Calculated properties

bare NiAl(110), F atom (bonded to W; F-W 1.85 Å) of intact adsorbed WF6, coverage 1.08 per nm² by r2SCAN+rVV10 (remark: partly dissociated, with a bond stretched by over 18%; may be in another magnetic state; at best metastable, as a reacted form is lower) -> height above the adsorbate-free surface's top heavy atom 2.7 Å
adsorbate-free Cu (111) facet, F atom (bonded to C; F-C 1.35 Å; one of 2 alike) of intact adsorbed hexafluorobutadiene, surface coverage 1.14 nm⁻² by r2SCAN+rVV10 -> height above the adsorbate-free surface's top heavy atom 2.4 Å
bare monoclinic ZrO2(-111), O atom (bonded to C, and to Zr of the surface; O-C 1.17 Å, O-surface Zr 2.44 Å; one of 2 alike) of intact adsorbed Mo(CO)6, coverage 0.75 per nm² by r2SCAN+rVV10 -> height above the adsorbate-free surface's top heavy atom 1.4 Å
CoSi₂(111) without adsorbates, its outer trilayer consisting of one Co plane between two Si planes, C atom (in C4CoO4; bonded to O and Co; C-O 1.14 Å, C-Co 1.79 Å; one of 2 alike) of reacted Co2(CO)8 (split into 2 × C4CoO4 (on Co and Si)), surface coverage 0.91 nm⁻² by r2SCAN+rVV10 (remark: other products may be lower) -> height above the adsorbate-free surface's top heavy atom 3.0 Å
amorphous Al₂O₃ with a surface OH density of 7.2 nm⁻², O atom (bonded to C and Hf, and to Al of the surface; O-C 1.42 Å, O-Hf 2.33 Å, O-surface Al 1.85 Å) of intact adsorbed Hf(OMe)4, surface coverage 0.90 nm⁻² by r2SCAN+rVV10 (remark: one small patch, and a learned potential made the glass; the surface is metastable, as it has a lower form; partly dissociated, with a bond stretched by over 18%; a bond of the surface opens) -> height above the adsorbate-free surface's top heavy atom 0.0 Å
clean C54 TiSi₂(001) surface, F atom (in F3S; bonded to S; F-S 1.73 Å) of reacted SF6 (split into F3S (on Si) and 3 × F (on Ti)), surface coverage 0.64 nm⁻² by r2SCAN+rVV10 (remark: the thin slab distorts; the surface is metastable, as it has a lower form; other products may be lower) -> height above the adsorbate-free surface's top heavy atom 4.4 Å
adsorbate-free Ta (110) facet, Cl atom (bonded to 3 Ta of the surface; Cl-surface Ta 2.52 to 2.63 Å; one of 2 alike) of reacted AlCl3 (split into Al (on Ta) and 3 × Cl (on Ta)), surface coverage 0.81 nm⁻² by r2SCAN+rVV10 (remark: other products may be lower) -> height above the adsorbate-free surface's top heavy atom 1.9 Å
bare Ir(111), F atom (bonded to Mo; F-Mo 1.86 Å) of intact adsorbed MoF6, coverage 0.98 per nm² by r2SCAN+rVV10 (remark: partly dissociated, with a bond stretched by over 18%) -> height above the adsorbate-free surface's top heavy atom 4.1 Å
H-terminated 4H-SiC(0001) (one H per surface Si), Cl atom (in Cl3Hf; bonded to Hf; Cl-Hf 2.29 Å; one of 2 alike) of the adsorbed product of the step Si-H* + HfCl4 → Si-HfCl3* + HCl, surface coverage 1.02 nm⁻² by r2SCAN+rVV10 (remark: the product may have lower forms) -> height above the adsorbate-free surface's top heavy atom 3.8 Å
bare monoclinic HfO2(-111), F atom (bonded to Hf of the surface; F-surface Hf 1.96 Å) of reacted NF3 (split into NO (with O from the slab, with no bond to the surface) and 3 × F (on Hf)), coverage 0.76 per nm² by r2SCAN+rVV10 (remark: other products may be lower) -> height above the adsorbate-free surface's top heavy atom 0.7 Å
(2×2)-O/Ru(0001) (0.25 ML, hcp hollow), Cl atom (in Cl4Si2; bonded to Si, and to Ru of the surface; Cl-Si 2.13 Å, Cl-surface Ru 2.55 Å) of reacted Si2Cl6 (split into Cl4Si2 (on O and Ru) and 2 × Cl (on Ru)), surface coverage 0.99 nm⁻² by r2SCAN+rVV10 (remark: other products may be lower) -> height above the adsorbate-free surface's top heavy atom 1.3 Å
adsorbate-free Mo (110) facet, F atom (bonded to Mo, and to Mo of the surface; F-Mo 1.96 Å, F-surface Mo 2.23 Å; one of 2 alike) of intact adsorbed MoF6, surface coverage 0.89 nm⁻² by r2SCAN+rVV10 (remark: at best metastable, as a reacted form is lower) -> height above the adsorbate-free surface's top heavy atom 2.3 Å
clean anatase TiO₂(101) surface, Cl atom (in Cl3MoO; bonded to Mo; Cl-Mo 2.29 Å) of reacted MoOCl4 (split into Cl3MoO (on O and Ti) and Cl (on Ti)), surface coverage 0.86 nm⁻² by r2SCAN+rVV10 (remark: other products may be lower) -> height above the adsorbate-free surface's top heavy atom 4.0 Å
clean cubic TaN(100) in a distorted geometry, F atom (bonded to Ta of the surface; F-surface Ta 1.88 Å) of reacted NF3 (split into N (on Ta) and 3 × F (on Ta)), surface coverage 0.65 nm⁻² by r2SCAN+rVV10 (remark: the thin slab distorts; the surface is metastable, as it has a lower form; other products may be lower) -> height above the adsorbate-free surface's top heavy atom 1.5 Å
(101) face of alpha-cristobalite SiO₂ carrying 4.9 hydroxyls per square nanometre as single silanols, Hf atom (in Cl2H3HfN2; bonded to 2 N and 2 Cl, and to 2 O of the surface) of the adsorbed product of the step O-HfCl3* + N2H4 → O-HfCl2(NHNH2)* + HCl (earlier: HfCl4 binds at O-H and loses Cl as HCl), surface coverage 0.61 nm⁻² by r2SCAN+rVV10 (remark: the product may have lower forms) -> height above the adsorbate-free surface's top heavy atom 1.2 Å
clean RuAl(110) slab, O atom (in C4O4W; bonded to C, and to Ru of the surface; O-C 1.22 Å, O-surface Ru 2.27 Å) of reacted W(CO)6 (split into C4O4W (on Al and Ru) and 2 × CO (on Ru)), surface coverage 1.00 nm⁻² by r2SCAN+rVV10 (remark: other products may be lower) -> height above the adsorbate-free surface's top heavy atom 2.2 Å
bare (010) surface of NiSi (space group Pnma, b < a and b < c), Cl atom (bonded to Ta; Cl-Ta 2.35 Å) of intact adsorbed TaCl5, surface coverage 0.89 nm⁻² by r2SCAN+rVV10 (remark: the thin slab distorts; the surface is metastable, as it has a lower form; at best metastable, as a reacted form is lower) -> height above the adsorbate-free surface's top heavy atom 4.6 Å
adsorbate-free Rh (111) facet, C atom (bonded to 3 F and C; C-F 1.34 to 1.35 Å, C-C 1.52 Å) of intact adsorbed hexafluoroacetylacetone (enol), surface coverage 1.01 nm⁻² by r2SCAN+rVV10 -> height above the adsorbate-free surface's top heavy atom 3.1 Å
bare a-InGaZnO₄ surface, Cl atom (bonded to Si; Cl-Si 2.08 Å) of intact adsorbed SiCl4, surface coverage 0.86 nm⁻² by r2SCAN+rVV10 (remark: one small patch, and a learned potential made the glass; at best metastable, as a reacted form is lower) -> height above the adsorbate-free surface's top heavy atom 1.9 Å
clean (010) surface of β-Ga₂O₃, F atom (in C5HF6O2; bonded to C; F-C 1.35 Å; one of 3 alike) of reacted hexafluoroacetylacetone (enol) (split into C5HF6O2 (on Ga and O) and H (on O)), surface coverage 0.73 nm⁻² by r2SCAN+rVV10 (remark: the surface is metastable, as it has a lower form; other products may be lower) -> height above the adsorbate-free surface's top heavy atom 2.4 Å
(0001) surface of β-Si₃N₄ with NH₂ and NH coverages of 6.0 and 6.0 nm⁻², F atom (bonded to Si; F-Si 1.59 Å; one of 2 alike) of intact adsorbed SiF4, surface coverage 0.67 nm⁻² by r2SCAN+rVV10 -> height above the adsorbate-free surface's top heavy atom 2.9 Å
clean MgO(100) slab, O atom (bonded to C, and to Mg of the surface; O-C 1.24 Å, O-surface Mg 2.10 Å) of intact adsorbed W(CO)6, surface coverage 0.71 nm⁻² by r2SCAN+rVV10 -> height above the adsorbate-free surface's top heavy atom 2.0 Å
bare Si(100) in the p(2×2) buckled-dimer reconstruction, O atom (in C5MoO5; bonded to C; O-C 1.15 Å; one of 3 alike) of reacted Mo(CO)6 (split into C5MoO5 (on Si) and CO (on Si)), surface coverage 0.85 nm⁻² by r2SCAN+rVV10 (remark: other products may be lower) -> height above the adsorbate-free surface's top heavy atom 1.9 Å
(3NH₂ + NH₃)/AlN(0001) with one adsorbate on each top-layer Al, F atom (in C4HF5; bonded to C; F-C 1.39 Å; one of 3 alike) of reacted hexafluorobutadiene (split into C4HF5 (with H from the slab, on N) and F (with no bond to the surface)), surface coverage 1.00 nm⁻² by r2SCAN+rVV10 (remark: the slab has an unscreened polarization field; other products may be lower) -> height above the adsorbate-free surface's top heavy atom 2.0 Å
adsorbate-free W (110) facet, Mo atom (bonded to 2 O and 2 Cl, and to 2 W of the surface) of intact adsorbed MoO2Cl2, surface coverage 0.88 nm⁻² by r2SCAN+rVV10 (remark: partly dissociated, with a bond stretched by over 18%; at best metastable, as a reacted form is lower) -> height above the adsorbate-free surface's top heavy atom 2.0 Å
clean InP(110) slab, Cl atom (in Cl3Hf; bonded to Hf; Cl-Hf 2.34 Å; one of 2 alike) of the adsorbed product of the step HfCl4 → HfCl3* + Cl*, surface coverage 0.68 nm⁻² by r2SCAN+rVV10 (remark: the product may have lower forms) -> height above the adsorbate-free surface's top heavy atom 1.7 Å
clean TiN(100) slab, O atom (bonded to C, and to Ti of the surface; O-C 1.17 Å, O-surface Ti 2.46 Å; one of 3 alike) of intact adsorbed Mo(CO)6, surface coverage 0.86 nm⁻² by r2SCAN+rVV10 -> height above the adsorbate-free surface's top heavy atom 2.4 Å
adsorbate-free Co (0001) facet, F atom (in F5Mo; bonded to Mo, and to Co of the surface; F-Mo 1.94 Å, F-surface Co 2.10 Å; one of 2 alike) of reacted MoF6 (split into F5Mo (on Co) and F (on Co)), surface coverage 1.19 nm⁻² by r2SCAN+rVV10 (remark: other products may be lower) -> height above the adsorbate-free surface's top heavy atom 2.2 Å